formula, system, functional, remark, result
"amorphous mixed oxide of indium, gallium and zinc in the atomic proportions 2:1:3", "Zn atom (bonded to 4 O; 3.69 Å from the defect) at interstitial H (charge -1; as a hydroxyl; nearest metals Zn at 2.5 Å, Zn at 2.6 Å, Zn at 2.6 Å, Ga at 2.7 Å and In at 2.7 Å)", HSE06 on r2SCAN geometries, "such values missed their lab check; a learned potential made the glass; it may ionize in a larger cell; metals trap two of the electrons, and in HSE06 such forms are almost never as stable as charge +1", quadrupole coupling C_Q of ⁶⁷Zn 12.9 MHz
melt-quenched amorphous InGaZnO4 (quench rate 3 K/ps), "Zn atom (bonded to 4 O; 2.27 Å from the defect) at an O vacancy (charge +2; the missing O was bonded to 2 In, 1 Ga and 1 Zn; nearest metals Zn at 2.3 Å, Ga at 2.3 Å, In at 2.4 Å, In at 2.4 Å and Zn at 3.7 Å)", LAK on r2SCAN geometries, such values missed their lab check; a learned potential made the glass, quadrupole coupling C_Q of ⁶⁷Zn -29.0 MHz
amorphous Ga-Zn oxide (Ga:Zn = 1:2), "Zn atom (bonded to 4 O; 3.77 Å from the defect) (the lower in coupling of 2 such) at an O vacancy with one H 3.8 Å away (charge -1; as H on metal; the missing O was bonded to 2 Ga and 1 Zn; the metals nearest to the vacant site are Zn at 1.7 Å, Ga at 1.8 Å, Zn at 2.1 Å, Zn at 2.4 Å and Zn at 2.8 Å)", HSE06 on r2SCAN geometries, "such values missed their lab check; a learned potential made the glass; metals trap two of the electrons, and in HSE06 such forms are almost never as stable as charge +1", quadrupole coupling C_Q of ⁶⁷Zn 15.3 MHz
amorphous In-Zn mixed oxide with a molar In-to-Zn ratio of 1:5, "Zn atom (bonded to 4 O at 1.94 to 2.08 Å), quenched, defect-free, sample ID 3", HSE06 on r2SCAN geometries, such values missed their lab check; a learned potential made the glass, quadrupole coupling C_Q of ⁶⁷Zn 23.7 MHz
amorphous In-Ga-Zn oxide (In:Ga:Zn = 1:3:6), "Zn atom (bonded to 4 O; to 5 O without the defect; 2.68 Å from the defect) at an O vacancy holding two H (charge 0; as two H on metals; the missing O was bonded to 1 Ga and 3 Zn; nearest metals Ga at 1.6 Å, Zn at 2.1 Å, Zn at 2.2 Å, Zn at 2.7 Å and Zn at 3.4 Å)", LAK on r2SCAN geometries, such values missed their lab check; a learned potential made the glass, quadrupole coupling C_Q of ⁶⁷Zn 17.3 MHz
amorphous Ga-Zn oxide (Ga:Zn = 1:5), "Zn atom (bonded to 4 O; 3.19 Å from the defect) at interstitial H (charge -1; as a hydroxyl; nearest metals Zn at 2.5 Å, Zn at 2.5 Å, Zn at 2.8 Å, Zn at 2.9 Å and Ga at 3.0 Å)", HSE06 on r2SCAN geometries, "such values missed their lab check; a learned potential made the glass; metals trap two of the electrons, and in HSE06 such forms are almost never as stable as charge +1; includes a lasting rearrangement of the glass", quadrupole coupling C_Q of ⁶⁷Zn 5.8 MHz
amorphous Ga-Zn mixed oxide with a molar Ga-to-Zn ratio of 2:1, "Zn atom (bonded to 4 O; 2.81 Å from the defect) at an O vacancy holding two H (charge +2; as one H on metal and a hydroxyl; the missing O was bonded to 2 Ga and 2 Zn; nearest metals Ga at 1.7 Å, Ga at 2.3 Å, Zn at 2.4 Å, Zn at 2.5 Å and Ga at 3.5 Å)", LAK on r2SCAN geometries, such values missed their lab check; a learned potential made the glass, quadrupole coupling C_Q of ⁶⁷Zn -22.0 MHz
amorphous In-Ga-Zn oxide (In:Ga:Zn = 1:1:4), "Zn atom (bonded to 4 O; 3.30 Å from the defect) at an O vacancy (charge 0; the missing O was bonded to 2 Ga and 2 Zn; nearest metals Ga at 1.5 Å, Ga at 1.6 Å, Zn at 2.5 Å, Zn at 2.8 Å and Zn at 3.3 Å)", HSE06 on r2SCAN geometries, such values missed their lab check; a learned potential made the glass; includes a lasting rearrangement of the glass, quadrupole coupling C_Q of ⁶⁷Zn -19.7 MHz
amorphous Ga-Zn oxide (Ga:Zn = 1:1), "Zn atom (bonded to 3 O; to 4 O without the defect; 1.78 Å from the defect) at an O vacancy (charge 0; the missing O was bonded to 1 Ga and 3 Zn; nearest metals Zn at 1.6 Å, Ga at 1.6 Å, Zn at 1.8 Å, Ga at 3.0 Å and Zn at 3.0 Å)", r2SCAN meta-GGA, such values missed their lab check; a learned potential made the glass, quadrupole coupling C_Q of ⁶⁷Zn 27.2 MHz; field-gradient asymmetry η 0.20
amorphous In-Zn mixed oxide with a molar In-to-Zn ratio of 1:2, "Zn atom (bonded to 5 O at 1.91 to 2.40 Å), quenched, defect-free, sample ID 3", HSE06 on r2SCAN geometries, such values missed their lab check; a learned potential made the glass, quadrupole coupling C_Q of ⁶⁷Zn -19.8 MHz
amorphous In-Zn mixed oxide with a molar In-to-Zn ratio of 2:1, "Zn atom (bonded to 4 O at 1.90 to 2.11 Å), quenched, defect-free, sample ID 7", r2SCAN meta-GGA, "such values missed their lab check; a learned potential made the glass; the sign means little, as η is near 1", quadrupole coupling C_Q of ⁶⁷Zn 22.3 MHz; field-gradient asymmetry η 0.97
amorphous In-Zn mixed oxide with a molar In-to-Zn ratio of 1:3, "Zn atom (neighbours O at 1.97, 2.00 and 2.06 Å; H at 1.63 Å; nearest metal Zn at 2.89 Å; 1.63 Å from the defect) at an O vacancy with one H 3.4 Å away (charge -1; as H on metal; the missing O was bonded to 4 Zn; the metals nearest to the vacant site are In at 1.8 Å, Zn at 1.9 Å, Zn at 1.9 Å, Zn at 2.7 Å and Zn at 3.1 Å)", r2SCAN meta-GGA, "such values missed their lab check; a learned potential made the glass; it may ionize in a larger cell; metals trap two of the electrons, and in HSE06 such forms are almost never as stable as charge +1; the sign means little, as η is near 1", quadrupole coupling C_Q of ⁶⁷Zn -17.4 MHz; field-gradient asymmetry η 0.99